Bis(ethylcyclopentadienyl)ruthenium adsorbed on a full inhibitor layer of aniline (bound by aniline → C6H6N* + H*; 1.4 per nm²), less one molecule per cell, on amorphous SiO<sub>2</sub> after drying, with exposed, strained Si and a free OH coverage of 1.4 per nm² (cell footprint 1.45 nm²) was studied in transition-state theory on ωB97M-V//r2SCAN+rVV10 (remark: not checked against measurements; crowded by its periodic images; one patch of a glass that a learned potential made; the slab has a lower form; with estimated vibrations), where its Arrhenius E<sub>a</sub> for molecular desorption at 250 °C equals 1.10 eV, its log10 of the rate coefficient for molecular desorption in s⁻¹ at 150 °C equals 5.2, its log10 of the rate coefficient for molecular desorption in s⁻¹ at 250 °C equals 7.7 and its log10 of the rate coefficient for molecular desorption in s⁻¹ at 350 °C equals 9.4. Bis(cyclopentadienyl)dihydridomolybdenum adsorbed on amorphous HfO<sub>2</sub> with 6.7 OH per 100 Å² of surface (cell footprint 1.19 nm²) was studied in transition-state theory on HSE06-D3(BJ)//r2SCAN+rVV10 (remark: not checked against measurements; one patch of a glass that a learned potential made), where its Arrhenius E<sub>a</sub> for molecular desorption at 250 °C equals 1.51 eV, its log10 of the rate coefficient for molecular desorption in s⁻¹ at 150 °C equals -0.5, its log10 of the rate coefficient for molecular desorption in s⁻¹ at 250 °C equals 3.0, its log10 of the rate coefficient for molecular desorption in s⁻¹ at 350 °C equals 5.3 and its log10 of the rate coefficient for molecular desorption in s⁻¹ at 450 °C equals 6.9. Within transition-state theory on r2SCAN+rVV10, TiI4 adsorbed on a full inhibitor layer of aniline (bound by aniline → C6H6N* + ½ H2; 1.9 per nm²) on Ru (0001), bare (cell footprint 1.57 nm²) (remark: not checked against measurements; with estimated vibrations) is found to have an Arrhenius E<sub>a</sub> for molecular desorption at 400 °C of 3.49 eV, a log10 of the prefactor of molecular desorption in s⁻¹ at 400 °C of 18.2, a log10 of the rate coefficient for molecular desorption in s⁻¹ at 250 °C of -15.4, a log10 of the rate coefficient for molecular desorption in s⁻¹ at 400 °C of -7.9 and a log10 of the rate coefficient for molecular desorption in s⁻¹ at 550 °C of -3.2. MoF6 adsorbed on a full inhibitor layer of 3-hexyne (bound by hexyne → C6H9* + ½ H2; 3.3 per nm²) on bare Mo(110) (1.54 nm² cell) was studied in transition-state theory on optB88-vdW//r2SCAN+rVV10 (remark: not checked against measurements; it binds more strongly between the inhibitors; the adsorbed precursor is ionized, so this holds only at about one per cell; with estimated vibrations), where its Arrhenius E<sub>a</sub> for molecular desorption at 400 °C equals 1.28 eV, its log10 of the rate coefficient for molecular desorption in s⁻¹ at 250 °C equals 3.0, its log10 of the rate coefficient for molecular desorption in s⁻¹ at 400 °C equals 5.8 and its log10 of the rate coefficient for molecular desorption in s⁻¹ at 550 °C equals 7.5. Within transition-state theory on optB88-vdW//r2SCAN+rVV10, MoCl5 adsorbed on a full inhibitor layer of 1-octanethiol (bound by OctSH → C8H17S* + ½ H2; 6.1 per nm²) on W (110), bare (cell footprint 1.48 nm²) (remark: not checked against measurements; the adsorbed precursor is ionized, so this holds only at about one per cell; with estimated vibrations) is found to have an Arrhenius E<sub>a</sub> for molecular desorption at 400 °C of 0.79 eV, a log10 of the rate coefficient for molecular desorption in s⁻¹ at 250 °C of 9.2, a log10 of the rate coefficient for molecular desorption in s⁻¹ at 400 °C of 10.9 and a log10 of the rate coefficient for molecular desorption in s⁻¹ at 550 °C of 12.0. Within transition-state theory on optB88-vdW//r2SCAN+rVV10, tris(acetylacetonato)rhodium adsorbed on Cu (111), bare (cell footprint 1.48 nm²) (remark: not checked against measurements; a lower, reacted state exists) is found to have an Arrhenius E<sub>a</sub> for molecular desorption at 250 °C of 0.76 eV, a log10 of the rate coefficient for molecular desorption in s⁻¹ at 150 °C of 10.2, a log10 of the rate coefficient for molecular desorption in s⁻¹ at 250 °C of 11.9 and a log10 of the rate coefficient for molecular desorption in s⁻¹ at 350 °C of 13.1. Within transition-state theory on optB88-vdW//r2SCAN+rVV10, MoO2Cl2 adsorbed on clean WC(0001) (W-terminated) (cell footprint 0.88 nm²) (remark: not checked against measurements; a bond of the adsorbed molecule is much longer than in the gas; a lower, reacted state exists; a structure isn't fully relaxed) is found to have an Arrhenius E<sub>a</sub> for molecular desorption at 250 °C of 4.00 eV, a log10 of the rate coefficient for molecular desorption in s⁻¹ at 150 °C of -29.5, a log10 of the rate coefficient for molecular desorption in s⁻¹ at 250 °C of -20.3, a log10 of the rate coefficient for molecular desorption in s⁻¹ at 350 °C of -14.2 and a log10 of the rate coefficient for molecular desorption in s⁻¹ at 450 °C of -9.7. GaCl3 adsorbed on a full inhibitor layer of aniline (bound by aniline + OH* → C6H6N* + H2O; 4.5 per nm²), less one molecule per cell, on amorphous Al2O3 with 7.2 OH per nm² (1.11 nm² cell) was studied in transition-state theory on ωB97M-V//r2SCAN+rVV10 (remark: not checked against measurements; it binds more strongly between the inhibitors; one patch of a glass that a learned potential made; rates may be too high at low temperature; the slab has a lower form; with estimated vibrations), where its Arrhenius E<sub>a</sub> for molecular desorption at 250 °C equals 1.29 eV, its log10 of the rate coefficient for molecular desorption in s⁻¹ at 150 °C equals 3.2, its log10 of the rate coefficient for molecular desorption in s⁻¹ at 250 °C equals 6.1 and its log10 of the rate coefficient for molecular desorption in s⁻¹ at 350 °C equals 8.1. Within transition-state theory on r2SCAN+rVV10, bis(ethylcyclopentadienyl)ruthenium adsorbed on a full inhibitor layer of pyridine (bound by pyridine → pyridine*; 1.9 per nm²) on disordered RuO<sub>2</sub> on Ru(0001) with an OH density of 3.8 nm⁻² (ruthenium native-oxide model) (cell footprint 1.57 nm²) (remark: not checked against measurements; one patch of a glass that a learned potential made; the reference layer relaxed to a lower form; with estimated vibrations) is found to have an Arrhenius E<sub>a</sub> for molecular desorption at 250 °C of 1.05 eV, a log10 of the prefactor of molecular desorption in s⁻¹ at 250 °C of 18.2, a log10 of the rate coefficient for molecular desorption in s⁻¹ at 150 °C of 5.7, a log10 of the rate coefficient for molecular desorption in s⁻¹ at 250 °C of 8.1 and a log10 of the rate coefficient for molecular desorption in s⁻¹ at 350 °C of 9.7. H2O adsorbed on a full inhibitor layer of 3-hexyne (bound by hexyne → C6H9* + ½ H2; 3.0 per nm²) on Pt (111), bare (cell footprint 1.67 nm²) was studied in transition-state theory on optB88-vdW//r2SCAN+rVV10 (remark: r2SCAN+rVV10 missed its lab check on layers' densities and losses), where its Arrhenius E<sub>a</sub> for molecular desorption at 250 °C equals 0.17 eV, its log10 of the rate coefficient for molecular desorption in s⁻¹ at 150 °C equals 11.7, its log10 of the rate coefficient for molecular desorption in s⁻¹ at 250 °C equals 12.1, its log10 of the rate coefficient for molecular desorption in s⁻¹ at 350 °C equals 12.4 and its log10 of the rate coefficient for molecular desorption in s⁻¹ at 450 °C equals 12.5. Within transition-state theory on rev-vdW-DF2//r2SCAN+rVV10, bis(ethylbenzene)molybdenum adsorbed on TiN(111) surface with a full O monolayer at bulk-continuation N sites, one in three O present as O-H (cell footprint 1.62 nm²) (remark: not checked against measurements) is found to have an Arrhenius E<sub>a</sub> for molecular desorption at 250 °C of 1.06 eV, a log10 of the rate coefficient for molecular desorption in s⁻¹ at 150 °C of 5.8, a log10 of the rate coefficient for molecular desorption in s⁻¹ at 250 °C of 8.3, a log10 of the rate coefficient for molecular desorption in s⁻¹ at 350 °C of 9.9 and a log10 of the rate coefficient for molecular desorption in s⁻¹ at 450 °C of 11.0. HfCl4 adsorbed on a full inhibitor layer of ethanol (bound by EtOH + OH* → C2H5O* + H2O; 3.4 per nm²) on amorphous MoO<sub>3</sub> with an OH density of 4.1 nm⁻², as a model of native Mo oxide (cell footprint 1.46 nm²) was studied in transition-state theory on rev-vdW-DF2//r2SCAN+rVV10 (remark: not checked against measurements; one patch of a glass that a learned potential made; with estimated vibrations), where its Arrhenius E<sub>a</sub> for molecular desorption at 250 °C equals 1.43 eV, its log10 of the rate coefficient for molecular desorption in s⁻¹ at 150 °C equals 0.7, its log10 of the rate coefficient for molecular desorption in s⁻¹ at 250 °C equals 4.0 and its log10 of the rate coefficient for molecular desorption in s⁻¹ at 350 °C equals 6.2. Within transition-state theory on r2SCAN+rVV10, MoO2Cl2 adsorbed on a full inhibitor layer of (dimethylamino)trimethylsilane (bound by SiMe3(NMe2) → SiC5H14N* + ½ H2; 1.9 per nm²), less one molecule per cell, on Ir (111), bare (cell footprint 1.59 nm²) (remark: not checked against measurements; with estimated vibrations) is found to have an Arrhenius E<sub>a</sub> for molecular desorption at 400 °C of 2.52 eV, a log10 of the prefactor of molecular desorption in s⁻¹ at 400 °C of 17.9, a log10 of the rate coefficient for molecular desorption in s⁻¹ at 250 °C of -6.4, a log10 of the rate coefficient for molecular desorption in s⁻¹ at 400 °C of -0.9 and a log10 of the rate coefficient for molecular desorption in s⁻¹ at 550 °C of 2.5. Within transition-state theory on rev-vdW-DF2//r2SCAN+rVV10, MoCl5 adsorbed on a full inhibitor layer of (dimethylamino)trimethylsilane (bound by SiMe3(NMe2) → SiC5H14N* + ½ H2; 2.0 per nm²), less one molecule per cell, on Rh (111), bare (cell footprint 0.99 nm²) (remark: not checked against measurements; its electronic state is in doubt; r2SCAN+rVV10's magnetism here may be an artefact; with estimated vibrations) is found to have an Arrhenius E<sub>a</sub> for molecular desorption at 400 °C of 3.75 eV, a log10 of the rate coefficient for molecular desorption in s⁻¹ at 250 °C of -17.7, a log10 of the rate coefficient for molecular desorption in s⁻¹ at 400 °C of -9.6 and a log10 of the rate coefficient for molecular desorption in s⁻¹ at 550 °C of -4.5. Within transition-state theory on HSE06-D3(BJ)//r2SCAN+rVV10, H2 adsorbed on Cu2O(100) with 5.6 bridging OH per nm² (a model of copper's native oxide), carrying the product of O-H* + MoOCl4 → O-MoOCl3* + HCl (1.43 nm² cell) (remark: not checked against measurements; its electronic state is in doubt; the precursor's own reaction is doubtful) is found to have an Arrhenius E<sub>a</sub> for molecular desorption at 250 °C of 0.04 eV, a log10 of the rate coefficient for molecular desorption in s⁻¹ at 150 °C of 11.9, a log10 of the rate coefficient for molecular desorption in s⁻¹ at 250 °C of 12.0, a log10 of the rate coefficient for molecular desorption in s⁻¹ at 350 °C of 12.0 and a log10 of the rate coefficient for molecular desorption in s⁻¹ at 450 °C of 12.1. Within transition-state theory on rev-vdW-DF2//r2SCAN+rVV10, MoO2Cl2 adsorbed on a full inhibitor layer of aniline (bound by aniline → C6H6N* + ½ H2; 3.9 per nm²) on bare cubic TaN(100), distorted (1.54 nm² cell) (remark: not checked against measurements; its electronic state is in doubt; the adsorbed precursor is ionized, so this holds only at about one per cell; the ideal slab's distortion is peculiar to this cell; with estimated vibrations) is found to have an Arrhenius E<sub>a</sub> for molecular desorption at 400 °C of 0.98 eV, a log10 of the rate coefficient for molecular desorption in s⁻¹ at 250 °C of 6.9, a log10 of the rate coefficient for molecular desorption in s⁻¹ at 400 °C of 9.1 and a log10 of the rate coefficient for molecular desorption in s⁻¹ at 550 °C of 10.4.